1. Ir3Co3Sc2B4 [Cmmm]: PET-OMat-S (machine-learned potential) ΔH_f -0.6 eV per atom
2. Cu5Sr [F-43m]: optB88-vdW ΔH_f 0.0 eV per atom